At the PBEsol+DMFT level, TiRuTe in F-43m shows a highest long-lived on-site d-electron moment in the paramagnetic (PM) phase of 0.033 μB and a largest instantaneous d-shell moment m_inst of 1.555 μB.